First-principles data

Q: What does r2SCAN meta-GGA give for Zr2Pt2Cu2InAl (P-4m2)?
A: The wavelength (dip in reflectance) is 410 nm and the reflectance (dip in reflectance) is 41 %.

Task: estimate the r2SCAN+rVV10 result for TcVSe4 (Cm, No. 8).
Answer: wavelength (dip in reflectance) 630 nm and reflectance (dip in reflectance) 36 %

Q: What does r2SCAN meta-GGA give for BaMgAg3 (P63/mmc)?
A: The wavelength (dip in reflectance) is 740 nm and the reflectance (dip in reflectance) is 64 %.

Q: What does r2SCAN meta-GGA give for ZrMgSb (I4/mmm, No. 139)?
A: The wavelength (dip in reflectance) is 610 nm and the reflectance (dip in reflectance) is 32 %.

Q: What does r2SCAN meta-GGA give for Zn3NiY3Ge2 (P-62m, No. 189)?
A: The wavelength (dip in reflectance) is 420 nm and the reflectance (dip in reflectance) is 43 %.

Task: estimate the r2SCAN meta-GGA result for MoTi4C5 (R-3m, No. 166).
Answer: wavelength (dip in reflectance) 670 nm and reflectance (dip in reflectance) 41 %

Task: estimate the r2SCAN meta-GGA result for Pd3La2 (Cmce, No. 64).
Answer: wavelength (dip in reflectance) 520 nm and reflectance (dip in reflectance) 44 %

Task: estimate the r2SCAN meta-GGA result for L12 MnPt3 (Pm-3m).
Answer: wavelength (dip in reflectance) 580 nm and reflectance (dip in reflectance) 54 %

Q: What does r2SCAN meta-GGA give for Ga2AuTi (P4/mmm, No. 123)?
A: The wavelength (dip in reflectance) is 390 nm and the reflectance (dip in reflectance) is 43 %.

Q: What does r2SCAN meta-GGA give for In5Mg5Sr2 (Pmmm, No. 47)?
A: The wavelength (dip in reflectance) is 520 nm and the reflectance (dip in reflectance) is 66 %.

Task: estimate the r2SCAN+U result for SnFe2Sr3O9 (P-3m1, No. 164).
Answer: wavelength (dip in reflectance) 560 nm and reflectance (dip in reflectance) 12 %

Q: What does r2SCAN meta-GGA give for Ag2Mg4La (Cmmm, No. 65)?
A: The wavelength (dip in reflectance) is 480 nm and the reflectance (dip in reflectance) is 59 %.